DFT results

With DFT-r2SCAN, we obtain for F in place of N in the a-HfO2 stack between TiN(001) electrodes (electrode termination layer at interface 1, number of Ti neighbours = 5, sheet density 8.6×10¹³/cm²) (remark: one site in one model) a shortest bond length of the F atom, to Ti of 2.230 Å and a fluorine Bader charge of -0.87 e.